Relaxed structures from a DFT study of C2H6 adsorbed on bare TiN(111), ending in Ti

They can include metastable forms and reference structures, such as a clean host or a free molecule. Learned potentials proposed many of the starting structures, and made any amorphous part.

A slab (C2H6N36O12Ti48), relaxed in rev-vdW-DF2 with the first 48 atoms held:
104
Lattice="10.362 0 0 -5.181 8.9737 0 0 0 29.0406" pbc="T T F"
O 1.727 0 5.007
O 6.908 0 5.007
O -0.863 1.496 5.007
O 4.317 1.496 5.007
O 1.727 2.991 5.007
O 6.908 2.991 5.007
O -0.863 4.487 5.007
O 4.317 4.487 5.007
O -3.454 5.982 5.007
O 1.727 5.982 5.007
O -0.863 7.479 5.007
O 4.317 7.479 5.007
Ti 3.454 0 5.958
Ti 8.635 0 5.958
Ti 0.863 1.496 5.958
Ti 6.045 1.496 5.958
Ti -1.727 2.991 5.958
Ti 3.454 2.991 5.958
Ti 0.863 4.487 5.958
Ti 6.045 4.487 5.958
Ti -1.727 5.982 5.958
Ti 3.454 5.982 5.958
Ti -4.317 7.479 5.958
Ti 0.863 7.479 5.958
N 0 0 7.18
N 5.181 0 7.18
N 2.591 1.496 7.18
N 7.772 1.496 7.18
N 0 2.991 7.18
N 5.181 2.991 7.18
N -2.591 4.487 7.18
N 2.591 4.487 7.18
N 0 5.982 7.18
N 5.181 5.982 7.18
N -2.591 7.479 7.18
N 2.591 7.479 7.18
Ti 1.727 0 8.401
Ti 6.908 0 8.401
Ti -0.863 1.496 8.401
Ti 4.317 1.496 8.401
Ti 1.727 2.991 8.401
Ti 6.908 2.991 8.401
Ti -0.863 4.487 8.401
Ti 4.317 4.487 8.401
Ti -3.454 5.982 8.401
Ti 1.727 5.982 8.401
Ti -0.863 7.479 8.401
Ti 4.317 7.479 8.401
N 3.458 0.014 9.64
N 0.856 1.502 9.643
N 6.051 1.5 9.636
N -1.728 2.993 9.645
N 3.452 2.995 9.642
N 0.857 4.487 9.643
N 6.05 4.488 9.637
N -1.723 5.992 9.642
N 3.459 5.975 9.64
N -4.314 7.479 9.642
N 0.868 7.481 9.642
N 3.459 8.97 9.641
Ti 5.192 0.006 10.862
Ti 2.574 1.509 10.892
Ti 7.78 1.492 10.876
Ti -0.016 2.993 10.881
Ti 5.183 2.991 10.861
Ti -2.581 4.49 10.878
Ti 2.573 4.479 10.89
Ti 0.003 5.993 10.888
Ti 5.192 5.98 10.864
Ti -2.582 7.503 10.881
Ti 2.6 7.457 10.879
Ti 5.184 8.965 10.883
N 1.726 0.027 12.112
N -0.869 1.511 12.131
N 4.317 1.506 12.088
N 1.708 2.997 12.122
N 6.902 2.995 12.058
N -0.871 4.48 12.132
N 4.317 4.486 12.089
N -3.442 6 12.103
N 1.725 5.964 12.112
N -0.845 7.511 12.098
N 4.337 7.455 12.097
N 1.74 8.964 12.101
Ti 3.486 0.009 13.205
Ti 8.639 0.014 13.185
Ti 0.865 1.506 13.206
Ti 3.546 2.998 13.244
Ti 0.866 4.488 13.205
Ti -1.725 5.983 13.188
Ti 3.481 5.993 13.204
Ti -4.316 7.475 13.204
Ti 0.866 7.498 13.203
Ti 6.06 1.524 13.307
Ti 8.502 3.002 13.309
Ti 6.061 4.473 13.306
H 7.829 1.353 14.199
H -2.533 4.645 14.206
H 5.181 6.026 14.213
H 0.003 8.941 14.216
C 5.079 3 14.684
C 6.453 2.994 14.888
H 4.329 3.005 15.509
H 6.971 2.997 15.851

A slab (C2H6N36O12Ti48), relaxed in vdW-DF2 with the first 48 atoms held:
104
Lattice="10.6041 0 0 -5.3021 9.1834 0 0 0 29.7192" pbc="T T F"
O 1.768 0 5.124
O 7.069 0 5.124
O -0.883 1.531 5.124
O 4.418 1.531 5.124
O 1.768 3.061 5.124
O 7.069 3.061 5.124
O -0.883 4.592 5.124
O 4.418 4.592 5.124
O -3.535 6.122 5.124
O 1.768 6.122 5.124
O -0.883 7.653 5.124
O 4.418 7.653 5.124
Ti 3.534 0 6.098
Ti 8.837 0 6.098
Ti 0.883 1.531 6.098
Ti 6.186 1.531 6.098
Ti -1.768 3.061 6.098
Ti 3.534 3.061 6.098
Ti 0.883 4.592 6.098
Ti 6.186 4.592 6.098
Ti -1.768 6.122 6.098
Ti 3.534 6.122 6.098
Ti -4.418 7.653 6.098
Ti 0.883 7.653 6.098
N 0 0 7.348
N 5.302 0 7.348
N 2.651 1.531 7.348
N 7.953 1.531 7.348
N 0 3.061 7.348
N 5.302 3.061 7.348
N -2.651 4.592 7.348
N 2.651 4.592 7.348
N 0 6.122 7.348
N 5.302 6.122 7.348
N -2.651 7.653 7.348
N 2.651 7.653 7.348
Ti 1.768 0 8.597
Ti 7.069 0 8.597
Ti -0.883 1.531 8.597
Ti 4.418 1.531 8.597
Ti 1.768 3.061 8.597
Ti 7.069 3.061 8.597
Ti -0.883 4.592 8.597
Ti 4.418 4.592 8.597
Ti -3.535 6.122 8.597
Ti 1.768 6.122 8.597
Ti -0.883 7.653 8.597
Ti 4.418 7.653 8.597
N 3.541 0.012 9.863
N 0.878 1.534 9.862
N 6.19 1.536 9.861
N 3.535 3.064 9.865
N 8.831 3.063 9.866
N 0.879 4.593 9.861
N 6.189 4.591 9.863
N -1.765 6.13 9.864
N 3.541 6.116 9.863
N -4.415 7.65 9.865
N 0.888 7.658 9.864
N 3.538 9.181 9.863
Ti 5.313 0.007 11.117
Ti 2.635 1.541 11.14
Ti 7.955 1.526 11.129
Ti -0.018 3.062 11.119
Ti 5.307 3.06 11.12
Ti -2.649 4.596 11.131
Ti 2.635 4.585 11.137
Ti 0.001 6.133 11.14
Ti 5.313 6.117 11.12
Ti 2.663 7.63 11.129
Ti -2.639 7.677 11.13
Ti 5.304 9.174 11.136
N 1.765 0.024 12.389
N -0.883 1.539 12.4
N 4.414 1.54 12.372
N 1.741 3.066 12.385
N 7.069 3.064 12.36
N -0.884 4.591 12.4
N 4.414 4.589 12.373
N -3.524 6.133 12.391
N 1.765 6.105 12.389
N 4.436 7.631 12.381
N -0.867 7.682 12.383
N 1.779 9.179 12.389
Ti 3.558 0.001 13.513
Ti 8.839 0.019 13.495
Ti 0.893 1.542 13.504
Ti 3.604 3.068 13.544
Ti 0.893 4.59 13.502
Ti -1.766 6.115 13.498
Ti 3.554 6.139 13.513
Ti -4.414 7.648 13.511
Ti 0.89 7.673 13.511
Ti 8.77 3.07 13.58
Ti 6.189 1.581 13.66
Ti 6.19 4.555 13.657
H 8.027 1.415 14.482
H -2.577 4.718 14.487
H 5.297 6.17 14.509
H -0.003 9.146 14.511
C 5.085 3.069 15.055
C 6.441 3.062 15.292
H 4.319 3.075 15.854
H 6.961 3.066 16.243

A slab (C2H6N36O12Ti48), relaxed in RPBE with the first 48 atoms held:
104
Lattice="10.4686 0 0 -5.2343 9.066 0 0 0 29.3393" pbc="T T F"
O 1.745 0 5.059
O 6.979 0 5.059
O -0.872 1.512 5.059
O 4.361 1.512 5.059
O 1.745 3.022 5.059
O 6.979 3.022 5.059
O -0.872 4.533 5.059
O 4.361 4.533 5.059
O -3.489 6.044 5.059
O 1.745 6.044 5.059
O -0.872 7.555 5.059
O 4.361 7.555 5.059
Ti 3.489 0 6.02
Ti 8.724 0 6.02
Ti 0.872 1.512 6.02
Ti 6.107 1.512 6.02
Ti -1.745 3.022 6.02
Ti 3.489 3.022 6.02
Ti 0.872 4.533 6.02
Ti 6.107 4.533 6.02
Ti -1.745 6.044 6.02
Ti 3.489 6.044 6.02
Ti -4.361 7.555 6.02
Ti 0.872 7.555 6.02
N 0 0 7.254
N 5.234 0 7.254
N 2.617 1.512 7.254
N 7.852 1.512 7.254
N 0 3.022 7.254
N 5.234 3.022 7.254
N -2.617 4.533 7.254
N 2.617 4.533 7.254
N 0 6.044 7.254
N 5.234 6.044 7.254
N -2.617 7.555 7.254
N 2.617 7.555 7.254
Ti 1.745 0 8.487
Ti 6.979 0 8.487
Ti -0.872 1.512 8.487
Ti 4.361 1.512 8.487
Ti 1.745 3.022 8.487
Ti 6.979 3.022 8.487
Ti -0.872 4.533 8.487
Ti 4.361 4.533 8.487
Ti -3.489 6.044 8.487
Ti 1.745 6.044 8.487
Ti -0.872 7.555 8.487
Ti 4.361 7.555 8.487
N 3.494 0.014 9.739
N 0.865 1.517 9.742
N 6.113 1.516 9.736
N -1.746 3.024 9.744
N 3.488 3.026 9.742
N 0.867 4.534 9.741
N 6.112 4.534 9.738
N 3.495 6.037 9.739
N -1.74 6.053 9.74
N -4.358 7.555 9.741
N 0.877 7.559 9.74
N 3.495 9.062 9.74
Ti 5.247 0.007 10.975
Ti 2.6 1.526 11.007
Ti 7.86 1.507 10.99
Ti -0.017 3.024 10.992
Ti 5.238 3.022 10.976
Ti -2.608 4.537 10.992
Ti 2.599 4.525 11.004
Ti 5.247 6.041 10.977
Ti 0.003 6.057 11.001
Ti 2.628 7.533 10.993
Ti -2.607 7.581 10.995
Ti 5.238 9.056 10.996
N 1.744 0.028 12.235
N 4.362 1.522 12.214
N 1.725 3.028 12.245
N 6.976 3.027 12.186
N 4.362 4.532 12.216
N 1.743 6.025 12.234
N -3.477 6.061 12.229
N 4.382 7.533 12.221
N -0.853 7.588 12.223
N 1.758 9.058 12.227
N -0.877 1.525 12.253
N -0.879 4.529 12.254
Ti 3.522 0.007 13.336
Ti 8.726 0.019 13.318
Ti 0.875 1.522 13.335
Ti 0.877 4.535 13.334
Ti -1.743 6.041 13.32
Ti 3.518 6.058 13.336
Ti -4.361 7.552 13.335
Ti 0.875 7.577 13.335
Ti 3.588 3.03 13.379
Ti 8.596 3.033 13.439
Ti 6.122 1.543 13.452
Ti 6.123 4.517 13.451
H 7.911 1.372 14.338
H -2.557 4.689 14.344
H 5.233 6.095 14.354
H 0.003 9.028 14.356
C 5.122 3.031 14.845
C 6.503 3.025 15.045
H 4.39 3.035 15.681
H 7.017 3.029 16.009
